Simulation summary

FePd3(100) surface (I4/mmm, tetragonal), 5.8 Å slab by HSE06 → magnetic moment 1.14 μB per atom
M-type GdTaO4 (C2/c), (010) surface, 5.5 Å film by HSE12 → magnetic moment 1.17 μB per atom